First-principles data

compound & system & method & remark & result \\
\hline
a-Si$_3$N$_4$ slab terminated by NH$_2$ (4.3 nm⁻²) and NH (4.3 nm⁻²) & reaction N-H* + Mo(cht)(CO)3 → N-Mo(CO)3(cht·H)* (Mo(cht)(CO)3 = tricarbonyl(cycloheptatriene)molybdenum), in-plane cell area 1.16 nm² & r²SCAN+rVV10 & this method missed its lab check on barriers; a higher saddle may lie on the way; a lower path may exist; its edge-sharing tetrahedra may be unusually reactive; one patch of a glass that a learned potential made; the slab has a lower form & E$_{TS}$ − E$_{IS}$, with the adsorbed state as initial state (IS) 1.78 eV; transition-state energy relative to the separated reactants 0.86 eV \\
amorphous SiO2 with 4.1 OH per nm² & reaction CoCp(CO)2 → Co(C5H5)(CO)* + CO (CoCp(CO)2 = dicarbonyl(cyclopentadienyl)cobalt), 1.45 nm² cell & rev-vdW-DF2//r²SCAN+rVV10 & r2SCAN+rVV10 missed its lab check on barriers; one patch of a glass that a learned potential made; the slab has a lower form & E$_{TS}$ − E$_{IS}$, with the adsorbed state as initial state (IS) 2.24 eV; transition-state energy relative to the separated reactants 1.41 eV \\
H-precovered Si$_{0.5}$Ge$_{0.5}$(001)-(2×1), reaction site excepted, under −2.0% epitaxial strain to match Si & reaction SiH2Cl2(g) → SiH2Cl* + Cl* (dissociative adsorption; SiH2Cl goes to the Ge atom and Cl to the Si atom) at the two atoms of one dimer (bare Si and bare Ge), in-plane supercell area 2.36 nm² & rev-vdW-DF2//r²SCAN+rVV10 & r2SCAN+rVV10 missed its lab check on barriers; a barrierless path may exist; one random arrangement of the alloy & surface reaction barrier from the adsorbed reactant, E$_{act}$ 0.24 eV; transition-state energy relative to the separated reactants -0.14 eV; reverse activation barrier E$_a$(rev) 1.65 eV; energetic span of the reaction path (largest rise from any state to a later one) 0.24 eV \\
dimer-reconstructed Si(100)-(2×1) surface with each dimer atom capped by one H & etch step (*Si)2(*SiH)SiH + HCl(g) → (*Si)2SiHCl + *SiH2 (HCl breaking the Si-Si dimer bond), 1.18 nm² slab cell & rev-vdW-DF2//r²SCAN+rVV10 & r2SCAN+rVV10 missed its lab check on barriers & forward activation barrier starting from the adsorbed reactant 1.21 eV; transition-state energy relative to the separated reactants 1.08 eV; barrier height for the reverse reaction 1.98 eV; effective barrier, defined as the largest rise from any state to a later state 1.21 eV \\
a-HfO$_2$ with a surface OH coverage of 6.7 per nm² & reaction Ta(NMe2)5 → Ta(NMe2)4* + NMe2* (with one of the surface's OH pulled off it and onto the Ta, so that the unit has no bond to the surface; Ta(NMe2)5 = pentakis(dimethylamido)tantalum), in-plane cell area 1.19 nm² & r²SCAN+rVV10 & this method missed its lab check on barriers; a lower, reacted state exists; one patch of a glass that a learned potential made & E$_{TS}$ − E$_{IS}$, with the adsorbed state as initial state (IS) 1.03 eV \\
bare W(110) slab & reaction NMe3 → C3H8N* + H* (by C-H scission; NMe3 = trimethylamine), in-plane cell area 1.13 nm² & r²SCAN+rVV10 & this method missed its lab check on barriers & E$_{TS}$ − E$_{IS}$, with the adsorbed state as initial state (IS) 0.56 eV; transition-state energy relative to the separated reactants -0.86 eV \\
otherwise hydrogen-covered germanium (001)-(2×1) surface & reaction H2S(g) → SH* + H* (dissociative adsorption) at the two atoms of one dimer (bare Ge and bare Ge), in-plane supercell area 2.56 nm² & HSE06-D3(BJ)//r²SCAN+rVV10 & r2SCAN+rVV10 missed its lab check on barriers & surface reaction barrier from the adsorbed reactant, E$_{act}$ 0.27 eV; transition-state energy relative to the separated reactants -0.45 eV; reverse activation barrier E$_a$(rev) 1.45 eV \\
hydroxyl-terminated β-Ga$_2$O$_3$(010), 5.8 terminal OH and 5.8 bridging OH per nm² & reaction O-GaEt2* + H2O → O-GaEt(OH)* + C2H6 (co-reactant's ligand exchange; following O-H* + GaEt3 → O-GaEt2* + C2H6; the grafted Ga is bonded to one O and one OH of the surface), in-plane supercell area 1.37 nm² & rev-vdW-DF2//r²SCAN+rVV10 & r2SCAN+rVV10 missed its lab check on barriers; a higher saddle may lie on the way; a lower path may exist; the barrier may be largely the molecule's release from another site & surface reaction barrier from the adsorbed reactant, E$_{act}$ 1.35 eV; transition-state energy relative to the separated reactants 0.63 eV; reverse reaction barrier relative to the adsorbed product state 1.85 eV \\